Computed values

DFT-LDA run on cubic perovskite cesium manganese fluoride (remark: not the ground state) finished: magnetic moment = 1.00 μB per atom
DFT (PBE) run on zinc-blende AlAs (space group F-43m), +2.4% uniaxial strain along [001], other dimensions held finished: computed band gap = 1.46 eV; vs observed: unstrained AlAs (F-43m): band gap = 2.17 eV (300 K)
GW (G0W0@LDA) run on wurtzite GaN (space group P63mc), +3.6% biaxial strain in the (0001) plane finished: computed smallest direct gap = 2.343 eV; vs observed: unstrained GaN (hexagonal, P63mc): band gap = 3.5 eV (0 K)
DFT-LDA run on hexagonal ordered Zr0.5Ti0.5N (space group P-6m2) finished: formation energy = -2.13 eV per atom